## an extra Sb atom in amorphous Ti42Si8N50, relaxed from the largest voids, mean over sites
r2SCAN results
remark: this method missed its lab check; a learned potential made the glass; the glass settled further at some sites; single hops understate the barrier to diffusion
barrier of the easiest single hop: 2.57 eV
solution energy at the easiest hop's saddle (against bulk Sb): 3.02 eV

## orthorhombic (Pca2_1) Hf0.5Zr0.5O2(001) ferroelectric capacitor with Mo(110) electrodes at zero bias, 8 cation planes thick, ordered alloy, bcc Mo strained to fit the film, abrupt single-domain model, polarization counted from cubic fluorite, with Ti in place of all the outermost cations at its top interface
r²SCAN+rVV10 results
remark: not checked against measurements; such voltages were far off in lab checks, mostly with the wrong sign
built-in voltage (top electron barrier minus bottom, at zero displacement field): 0.04 V

## initially bare Nb(110), after adsorbing 1.1 Br per nm², reaction HBr(g) → Br(surface) + 1/2 H2(g), 0.92 nm² cell
r²SCAN+rVV10 results
remark: this method missed its lab check
mean reaction energy (from zero up to this coverage): -3.03 eV

## C-type Y2O3, Zn incorporated on the Y sublattice (Zn(Y)), charge 0, spin 1/2, on the Y site with 6 O at a mean 2.28 Å, about C1 symmetry, nucleus: Zn with 4 O at 2.00 to 2.21 Å, part of the defect, 2.86 Å from the atom with the most spin
r²SCAN on HSE06 geometries results
remark: a lower, rearranged state exists; the isotropic part lacks core polarization
isotropic ⁶⁷Zn hyperfine coupling a: -10.9 MHz
axial ⁶⁷Zn hyperfine coupling b (A∥ = a + 2b): 0.88 MHz

## GaN (gallium nitride) [P6_3mc], ordered alloy with In on 1 of 2 Ga sites, wurtzite structure, neutral GaInN2 cell of symmetry P3m1, In fills whole (0001) planes
r2SCAN results
remark: good to about 1 Å³
volume change per In atom (from the pure host): 8.2 Å³

## zinc blende BeO with Mg on 33.3% of the cation sites, stress-free, one quasi-random Be32Mg16O48 cell
r²SCAN+rVV10 results
remark: not checked against measurements
lattice constant a: 4.047 Å

## rock-salt MgO with 1 Sc for Mg and 1 Li for Mg in 16 formula units, lowest arrangement found, stress-free, space group I4/mmm
HSE06 on r²SCAN+rVV10 geometries results
remark: not checked against measurements
calculated band gap: 6.73 eV

## F on O's site in amorphous In-Zn oxide (In:Zn = 1:3), at an O site originally bonded to Zn at 1.99 Å, Zn at 2.02 Å, In at 2.13 Å, In at 2.30 Å
r2SCAN results
remark: a learned potential made the glass; not checked against measurements; one site in one model; includes a lasting rearrangement of the glass
Fermi level, counted upwards from the conduction band minimum, at which the ion takes two electrons and parts into a neutral O vacancy and a distant ion (charge +1): 1.09 eV

## layer of atomic O on the (10-11) facet of Ru, 4.5 O atoms/nm²
rev-vdW-DF2 results
remark: this method missed its lab check on pure metals
mean adsorption energy per O atom (O taken from gaseous H2O minus H2, negative if exothermic): -0.59 eV

## Ge-S bond oxidation in an aqueous medium with H2O2 as the oxidizing agent (GeS2 represented by a GeH2(OH)-SGeH3 cluster), 3 further explicit waters, etchant at 1 mol/L, multistep oxidation
r²SCAN-D4/SMD//B3LYP-D4 results
remark: this method missed its lab check; the change with temperature is unreliable; B3LYP-D4 and ωB97M-V disagree, so the saddle may be misplaced
log10 of the Eyring rate per bond in s⁻¹ (80 °C, 1 mol/L of etchant): -1.2

## Ge(100)-(2×1), with one H on each dimer atom, band of the Ge-H stretch of GeH bonded to three Ge (one mode per cell) at the reacting site before the step Ge-H* + Hf(NEtMe)4 → Ge-NEtMe* + HfH(NEtMe)3, 1.3 nm² cell
r²SCAN+rVV10 results
remark: not checked against measurements
infrared intensity (per cell, field normal to the surface): 28 km/mol

## GaAlSb2 [P-4m2], Gd on Al's site, an ordered alloy, in the growth that favours it most, with chemical potentials relative to the elements of -2.44 eV for Gd and -0.1 eV for Al
r²SCAN+rVV10 with HSE06 band edges results
remark: the guest's 4f shell is frozen; not checked against measurements
formation energy with Fermi level at valence band top (charge +2): 3.10 eV
formation energy with Fermi level at valence band top (charge 0): 2.47 eV
formation energy with Fermi level in mid gap: 2.47 eV

## low-cristobalite SiO2(101) carrying 4.9 single (Q³) SiOH groups per 100 Å², reaction O-Ta(NMe2)4* + N2H4 → O-Ta(NMe2)3(NHNH2)* + HNMe2 (co-reactant's ligand exchange; following O-H* + Ta(NMe2)5 → O-Ta(NMe2)4* + HNMe2; the grafted Ta is bonded to one O of the surface), 1.63 nm² cell
HSE06-D3(BJ)//r²SCAN+rVV10 with a ωB97M-V cluster correction results
remark: r2SCAN+rVV10 missed its lab check on barriers; a barrierless path may exist; a higher saddle may lie on the way; the saddle covers only a later part of the step
activation barrier (from the start of the path): 0.04 eV
transition-state energy (relative to the separated reactants): -1.08 eV
overall barrier (largest rise from any state to a later one, desorption included): 1.00 eV

## t-phase HfO2 (space group P42/nmc) with 3.12 cation% Si and 3.12 cation% Ce, stress-free, one quasi-random Hf30SiCeO64 cell
PBEsol results
remark: not checked against measurements; the tetragonal cell is distorted, and is tetragonal only on average
mean optical permittivity: 5.16

## reaction CN* → C* + N* on Al/Cu-terminated θ-CuAl2(101)
rev-vdW-DF2 results
remark: this method missed its lab check; the saddle has no imaginary mode on a rigid slab; the surface itself rearranges
activation barrier from the adsorbed reactant: 1.48 eV

## NiSi2 (nickel silicide) [Fm-3m], Bi diffusion by exchange with a vacancy, on Si's site, paired with a vacancy of Si
r2SCAN results
remark: this method missed its lab check; an upper bound
activation energy of diffusion at a fixed vacancy concentration: 0.70 eV

## 4H-SiC [P63mc], Al on Si's site next to C on Si's site, in its lowest form at each charge
DD-r²SCAN results
remark: not checked against measurements
lowest principal value of the elastic dipole (positive if it expands the crystal) (charge -1, Fermi level at the valence band top): -11.1 eV
middle principal value of the elastic dipole (positive if it expands the crystal) (charge -1, Fermi level at the valence band top): -8.9 eV
highest principal value of the elastic dipole (positive if it expands the crystal) (charge -1, Fermi level at the valence band top): -6.7 eV

## NbB2 [P6/mmm], K migration by the vacancy mechanism, on Nb's site, paired with a vacancy of Nb
PBEsol on r²SCAN geometries results
remark: the same calculation in r2SCAN missed its lab check
activation energy of diffusion at a fixed vacancy concentration: 6.39 eV

## amorphous In-Ga-Zn oxide (In:Ga:Zn = 2:3:1), In atom (bonded to 6 O; 3.12 Å from the defect) at an O vacancy with one H 6.0 Å away (charge -1; as H on metal; the missing O was bonded to 1 In and 2 Ga; the metals nearest to the vacant site are In at 2.0 Å, Zn at 2.3 Å, Ga at 2.5 Å, Ga at 3.0 Å and In at 3.1 Å)
LAK on r²SCAN geometries results
remark: such values missed their lab check, which had only other elements; a learned potential made the glass; it may ionize in a larger cell; metals trap two of the electrons, and in HSE06 such forms are almost never as stable as charge +1
quadrupole coupling C_Q of ¹¹⁵In: 222 MHz

## an O vacancy with added F near the interface of amorphous Al2O3 on β-Ga2O3(-201), 3.3 Å into the β-Ga2O3 from interface 1
HSE06 results
remark: one site in one model; shallow levels aren't counted
stable charge across the gap of β-Ga2O3: 1 e

## clean Cu(100), Ru atom (bonded to H and 6 C, and to 4 Cu of the surface) of intact adsorbed Ru(EtCp)2, coverage 0.99 per nm²
r²SCAN+rVV10 results
remark: partly dissociated, with a bond stretched by over 18%
bond length Ru-H: 1.86 Å
shortest bond length Ru-C: 2.18 Å
longest bond length Ru-C: 2.53 Å
shortest bond length Ru-Cu (to the surface): 2.57 Å
longest bond length Ru-Cu (to the surface): 2.61 Å
height above the adsorbate-free surface's top heavy atom: 1.9 Å

## SiH4* dissociation to SiH3* and H* on CH3-precovered (10.3 nm⁻²), Si-terminated C54-TiSi2(111), 1.36 nm² cell
r²SCAN+rVV10//rev-vdW-DF2 results
remark: the same calculation in rev-vdW-DF2 missed its lab check on clean surfaces' barriers; the surface itself rearranges; the layer has a lower arrangement that the search missed; may include a further rebuilding of the surface
activation barrier from the adsorbed reactant: 0.76 eV

## 2H-WS2 [P6_3/mmc], N incorporated on the S sublattice neighboring a S monovacancy (N(S)–V(S)), 2H polytype, at the measured lattice, charge +1, C3v symmetry, local vibrational mode: the 2nd highest of 2
HSE06 results
harmonic wavenumber: 491 cm-1

## MgZn3Se4 (magnesium zinc selenide) [P-43m], Sb incorporated on the Se sublattice (Sb(Se)), an ordered alloy
r²SCAN with HSE06 band edges results
remark: a charge may not be stable; a further charge may be stable; this method missed its lab check
highest stable charge: 4 e

## amorphous indium gallium oxide with an atomic In:Ga ratio of 1:5, O atom (bonded to 1 In and 2 Ga; 3.84 Å from the defect) at interstitial H (charge -1; as H on metal; nearest metals Ga at 1.5 Å, Ga at 2.3 Å, Ga at 2.9 Å, Ga at 3.3 Å and In at 3.4 Å)
HSE06 on r²SCAN geometries results
remark: such values missed their lab check; a learned potential made the glass; usually not the lowest form at this charge
quadrupole coupling C_Q of ¹⁷O: 5.84 MHz

## Mo(C6H6)(CO)3* → Mo(CO)3* + C6H6* on NH-precovered Mo(110) (9.1 NH/nm²), 1.75 nm² cell
harmonic transition-state theory on rev-vdW-DF2 results
remark: this method missed its lab check on clean surfaces' barriers; the layer rearranges into a lower form than its reference; counts from the reactant's rearranged layer; the top may be too high, as its layer is in a higher form than the reactant's; only an estimate, as no saddle converged; may be too fast, as any rise to the separated fragments isn't counted
log10 of the forward rate constant in s⁻¹ (200 °C): -8.2
log10 of the forward rate constant in s⁻¹ (300 °C): -4.2
log10 of the forward rate constant in s⁻¹ (400 °C): -1.4

## the gas-phase oxidative addition Cu(acac) + SiH4 → CuH(SiH3)(acac), acac: acetylacetonate
ωB97X-D3(BJ) results
remark: a species has a lower, rearranged form; a species is a high-lying triplet, not what would really form
Hirshfeld charge on the Cu in the product: 0.48 e

## intermetallic RhAl [Pm-3m], Pd incorporated on the Rh sublattice (Pd(Rh)), rich limits set by the pure elements or spontaneous vacancies, ignoring other compounds
RPBE on r²SCAN geometries results
remark: not checked against measurements
solution energy (Rh-rich, Pd from bulk Pd): 0.50 eV
solution energy (Al-rich, Pd from bulk Pd): -1.08 eV

## free-standing (100) slab of polar orthorhombic (Pca21) Hf0.5Zr0.5O2 with 6 cation layers, polar axis c, Hf and Zr in alternate planes, 1×2 cell, bare, doped with 2 Ga for Hf and 1 O vacancy per 51 Å² cell, dopants in the outermost cation layer at the face with the lower vacuum level before doping
one-shot HSE06 on r²SCAN+rVV10 orbitals and geometries results
remark: not checked against measurements; the doped film is only metastable; the k-mesh can miss a band edge
ionisation energy (face with the higher vacuum level before doping): 8.36 eV
ionisation energy (face with the lower vacuum level before doping): 8.42 eV
electron affinity (face with the higher vacuum level before doping): 3.14 eV
electron affinity (face with the lower vacuum level before doping): 3.20 eV
calculated band gap (counting any surface states): 5.22 eV

## amorphous Ga-Zn oxide (Ga:Zn = 5:1), H atom (neighbours Ga at 1.60 Å (which has 4 O), Zn at 2.05 Å (5 O); nearest O at 2.47 and 2.59 Å) at interstitial H (charge -1; as H on metal; nearest metals Ga at 1.6 Å, Zn at 2.0 Å, Ga at 3.1 Å, Zn at 3.1 Å and Zn at 3.2 Å)
LAK on r²SCAN geometries results
remark: such values missed their lab check, which had only other elements; a learned potential made the glass; usually not the lowest form at this charge; includes a lasting rearrangement of the glass
quadrupole coupling C_Q of ²H: 0.074 MHz
field-gradient asymmetry η: 0.13

## reaction chd* → cyclo[CH2CHCHCHCHCH]* + H* on Rh(111) precovered with 2.5 Me-amd per nm², 1.57 nm² cell, Me-amd: N,N'-dimethylacetamidinate, chd: 1,3-cyclohexadiene
harmonic transition-state theory on rev-vdW-DF2 results
remark: this method missed its lab check on clean surfaces' barriers; may be too fast, as any rise to the separated fragments isn't counted
log10 of the forward rate constant in s⁻¹ (200 °C): 10.5
log10 of the forward rate constant in s⁻¹ (300 °C): 11.0
log10 of the forward rate constant in s⁻¹ (400 °C): 11.3

## amorphous InGa3Zn2O8 capped with amorphous HfO2, O atom (bonded to 2 Ga at 1.86 to 1.93 Å and 1 Hf at 2.09 Å; 2.9 Å from the defect's centre; 0.7 Å into the amorphous InGa3Zn2O8 from the interface) at a Ga vacancy with added 2 H (charge -1; 2.9 Å into the amorphous InGa3Zn2O8 from the interface) in a stack
HSE06 ΔSCF results
remark: atoms' shifts narrowly missed their lab check; one small model of the interface; includes a wider rearrangement of the stack
core-level O 1s binding-energy shift (relative to the mean line inside the amorphous InGa3Zn2O8 without the defect): -0.06 eV